Calculated properties

* reaction Hf(CH3OH)(MeCp)2(NH2)* → Hf(MeCp)2(NH2)* + CH3OH* on Hf/N-terminated HfN(100): harmonic transition-state theory on RPBE//rev-vdW-DF2 log10 of the forward rate coefficient in s⁻¹ at 200 °C 8.4, log10 of the forward rate coefficient in s⁻¹ at 300 °C 9.2, log10 of the forward rate coefficient in s⁻¹ at 400 °C 9.8, log10 of the site-normalized backward rate constant in s⁻¹ at unit coverages, 300 °C 4.3
* HfZrO$_{4}$ (Pc), F-for-O substitution (F$_\text{O}$), orthorhombic (polar), (001) planes occupied alternately by Hf and Zr, defect charge -1, O site with CN = 3, C1 local symmetry: HSE06 at r²SCAN's lattice interatomic distance d_F–Zr from the defect F, averaged over 2 adjacent Zr atoms 2.236 Å
* Ta_W defect in freestanding single-layer 2H-WS$_{2}$ at +4% biaxial strain: HSE06 (remark: such sites, shapes and spins missed their lab check) net spin magnetic moment (q = +1) 0.0 Bohr magnetons, minimum Ta–S distance for defect charge +1 2.47 Å, atomic charge of Ta by Bader partitioning, total charge +1 1.92 e, net spin magnetic moment (q = 0) 1 Bohr magnetons, minimum Ta–S distance for defect charge 0 2.47 Å, atomic charge of Ta by Bader partitioning, total charge 0 1.91 e
* V$_{2}$AlC (P6$_{3}$/mmc), Nb interstitial defect (Nb$_\text{i}$): PBEsol on r²SCAN geometries (remark: not checked against measurements; it pushes an atom of V off its site) solution energy of Nb relative to bulk Nb 4.30 eV
* SiCl$_{2}$I$_{2}$/Mo$_{5}$Si$_{3}$(110) (Si-terminated): optB88-vdW//rev-vdW-DF2 (remark: the same calculation in rev-vdW-DF2 missed its lab check) adsorbate binding energy (negative = attractive) -0.83 eV, formation energy referenced to gas-phase HCl, SiH$_{4}$, HI and H$_{2}$ -3.78 eV
* amorphous In-Ga-Zn-O (In:Ga:Zn = 1:4:1), Zn atom (bonded to 5 O and 1 H; to 5 O without the defect; 1.91 Å from the defect) at interstitial H (charge -1; as H on metal; nearest metals Ga at 1.7 Å, Zn at 1.9 Å, Ga at 2.5 Å, Ga at 2.6 Å and Ga at 3.2 Å): r2SCAN (remark: not checked against measurements; a learned potential made the glass; usually not the lowest form at this charge; without the cell's charged background, about 0.2 eV higher per unit of positive charge; with the core hole its sign may differ) Zn 1s XPS binding energy shift (initial-state approximation) referenced to the mean of all Zn sites in the defect-free film -0.26 eV, change in the atom's initial-state Zn 1s binding energy on introducing the defect -0.14 eV
* GaP (F-43m), C on P's site at the Ga core of the 30° Shockley partial, Burgers vector 1/6⟨112⟩, line along ⟨110⟩, glide plane (111), core structure: glide set, with its core atoms paired along the line, one defect per 15.4 Å of line: HSE06 on r²SCAN geometries (remark: the same calculation in r2SCAN missed its lab check in Si; includes the potential of a charged line, which depends on the cell) segregation energy to the dislocation with E$_{F}$ at VBM + 0.71 eV, sign chosen so that positive means attraction 0.90 eV, segregation energy to the dislocation with E$_{F}$ at VBM + 1.96 eV, sign chosen so that positive means attraction 0.09 eV
* initially clean Au(111) after adsorption of 10.3 F atoms per nm², cell area 0.87 nm²: r²SCAN+rVV10 (remark: a rebuilt layer, which a real surface needn't reach; from a provisional projection) ⟨ICOHP⟩ of F–Au bonds, added F bound to 2 Au -1.56 eV, average covalent bond order ICOBI between F and Au for newly added F bonded to 2 Au 0.21
* Mo interstitial in hydrogenated amorphous silicon carbonitride (a-SiCN:H, 21 at.% H), Fermi level in the centre of the gap: r2SCAN (remark: not checked against measurements; the glass is a bond-switching model; no lower charge was tried; the guest binds to a flaw of the glass in some cells) most stable charge state 0.00 e
* monoclinic HfO$_{2}$ (P2$_{1}$/c), pair made of a La-for-Hf substitution and a W-for-Hf substitution (La$_\text{Hf}$–W$_\text{Hf}$), charge 0, spin 1/2, about C1 symmetry, nucleus: W with 7 O at 1.92 to 2.23 Å, part of the defect and with the most spin: HSE06 (remark: transition-metal guests' couplings missed their lab check; the orbital term is left out, and may be large; the isotropic part lacks core polarization; in a test radical the isotropic part was over 25% off the all-electron value) anisotropic ¹⁸³W hyperfine coupling constant b (A∥ = a + 2b) 33.5 MHz
* stibnite (Sb$_{2}$S$_{3}$), Co-for-Sb substitution (Co$_\text{Sb}$), at the 4c position, 5 × S at ⟨d⟩ = 2.70 Å: HSE06 (remark: this charge state isn't settled) d$_{NN}$(Co–S) at q = -4 2.38 Å, Co displacement from the ideal lattice site, charge state -4 0.39 Å
* Pt (Fm-3m), Br trapped at a vacancy: r²SCAN+rVV10 on rescaled r²SCAN geometries (remark: not checked against measurements; run without spin, though r2SCAN would give the crystal moments; the small cell strains the interstitial, raising its energy) log₁₀ c$_{v}$ for 50% Br trapping at 100 °C (c$_{v}$ in vacancies per host atom) -66.5, log₁₀ c$_{v}$ for 50% Br trapping at 400 °C (c$_{v}$ in vacancies per host atom) -37.7, log₁₀ c$_{v}$ for 50% Br trapping at 800 °C (c$_{v}$ in vacancies per host atom) -24.3
* elementary step *MoOI → *MoI + *O on tetragonal-phase MoSi$_{2}$(110) with mixed Mo/Si termination: r²SCAN+rVV10//rev-vdW-DF2 (remark: this method puts whole depositions too far uphill) ΔE of reaction with adsorbates at infinite separation 0.80 eV
* Si$_{2}$H$_{6}$ on the fluorinated (111) surface of bixbyite In$_{2}$O$_{3}$ carrying 3.4 bridging F atoms per nm², undissociated, 0.56 molecules/nm²: HSE06-D3//r²SCAN+rVV10 (remark: not checked against measurements; at best metastable, as a reacted form is lower in r2SCAN+rVV10; a bond of the surface opens) electronic adsorption energy ΔE$_{ads}$, exothermic negative -0.91 eV
* the reactant complex of the gas-phase ligand exchange InCl3 + BBr3 → InBrCl2 + BBr2Cl, singlet: ωB97X-D3(BJ) entropy relative to the separated reactants at 298 K and 1 bar -147.2 J/(mol K), net charge of the first reactant fragment from Hirshfeld population analysis -0.27 e
* NbP (I4$_{1}$md), unsupported 1.84-nm-thick nanosheet with (100) faces, made, 11-layer slab: r2SCAN (remark: not checked against measurements; magnetic here, unlike the bulk, perhaps spuriously) formation energy per atom relative to the parent bulk crystal at 0 K 0.301 eV atom⁻¹, surface excess energy based on nominal area at 0 K 2.76 J/m^2
* α-cristobalite SiO$_{2}$(101) surface with 4.9 single silanol groups per nm², band of the Si-O stretch of O bonded to Hf and Si (one mode per cell) at the reacting site before the step O-Hf(C5H5)(OH)2* + H2O → O-Hf(OH)3* + CpH (earlier: HfCp(NMe2)3 binds at O-H and loses NMe2 as HNMe2, then H2O replaces the grafted group's NMe2 with OH, releasing HNMe2 (twice)), simulation cell of 1.6 nm²: r²SCAN+rVV10 (remark: not checked against measurements) integrated IR absorption intensity per cell, polarised along the surface normal 250 km/mol
* diffusion of the pair of substitutional P and a vacancy on Al sites along the Σ3 (111)[1-10] symmetric tilt grain boundary in CsCl-type IrAl: r2SCAN (remark: not checked against measurements) diffusion barrier along [1-10] 1.81 eV, diffusion barrier along [11-2] 1.81 eV, excess migration barrier over bulk for the easiest direction -0.82 eV, migration barrier in the easiest direction minus the bulk's, plus the segregation energy -1.46 eV
* C in place of Si close to the boundary between the Al$_{2}$O$_{3}$ film and the 4H-SiC(0001) substrate, z = 3.4 Å on the 4H-SiC side of interface 1 (Si-face (0001) 4H-SiC against Al$_{2}$O$_{3}$), bonded to 4 C atoms: HSE06 (remark: one site in one model; one charge is only metastable; this method missed its lab check; includes rebonding) ΔQ = (Σ m$_{i}$ ΔR_i²)^½ between charge states 0 and -2 5.4 amu^½ Å
* isolated Au atom on a MoS$_{2}$ monolayer under 3% in-plane biaxial tensile strain: HSE06//r²SCAN+rVV10 (remark: the same calculation in r2SCAN+rVV10 missed its lab check on barriers) adatom migration barrier for hopping in the most favorable direction 0.070 eV
* wurtzite GaN (P63mc), B on Ga's site: DD-RSH-CAM zero-phonon line for electron capture in charge state +1 2.89 eV, relaxation energy for electron capture in charge state +1 1.24 eV, mean phonon energy of the q → q − 1 electron-capture transition with q = +1 46 meV, lower-bound Huang-Rhys factor for capture of an electron by the defect with charge +1 27.1, classical electron capture barrier ΔE$_{b}$ (initial charge +1) 0.55 eV, vertical emission energy for radiative electron capture by the +1 state 1.65 eV
* aqueous Si-Ge scission with F⁻ as the etching species (SiF$_{3}$-Ge(SiH$_{3}$)$_{3}$ cluster for SiGe), associative pathway, 3 additional explicit waters, etchant concentration 1 mol/L: LC-ωPBE-D3(BJ)/SMD//B3LYP-D4 (remark: this method missed its lab check) Gibbs free energy of the first intermediate (adduct) relative to the separated reactants at 25 °C -19.7 kJ/mol, G(TS2) − ΣG(isolated reactants) for the Si–O bond-forming step at 25 °C 0.9 kJ/mol, ΔG(separated reactants → adduct Int2) at 25 °C -10.8 kJ/mol, ΔG‡ for Si-Ge bond cleavage via TS3 measured from the separated reactants at 25 °C 20.6 kJ/mol, ΔG(isolated reactants → IM3) at 25 °C (bond broken and new group on the center in IM3) 6.0 kJ/mol, Gibbs energy of the fourth intermediate relative to the separated reactants, with the bond broken and a new group on the center, 25 °C 9.1 kJ/mol
* transition state for diffusion of N into the Si-terminated C49-TiSi2(021) surface, axes a < c < b, the most weakly bound atom of an adsorbed layer of 4.9 N atoms/nm² (4 per cell), with the others left on the surface, between its most stable site up to 2.37 Å deep and that 2.37 to 4.73 Å deep: rev-vdW-DF2 (remark: the real surface would probably be partly covered by its own adatoms) largest atomic displacement in the host lattice caused by all the cell's nitrogen atoms together 0.84 Å, N-induced host strain energy (supercell total for all N atoms) 3.04 eV
* fluorinated (010) surface of β-Ga$_{2}$O$_{3}$, with terminal and bridging F at 2.9 and 8.7 nm⁻² respectively, etch step *GaF2 + *O + HF(g) + H2O(g) → *GaF2-F + *O-H + H2O(g) (HF splitting its H-F bond over GaF2 and O, with H2O as the proton's relay), at a site with one Ga that starts bonded to F at 1.75, F at 1.99, O at 1.87, O at 1.87 and O at 2.05 Å, 1.37 nm² cell: RPBE//r²SCAN+rVV10 (remark: not checked against measurements; the product is barely a minimum; the surface is metastable, as it has a lower form) E(adsorbed products) − E(separated reactants) -0.18 eV, energy required to desorb the volatile reaction product 0.26 eV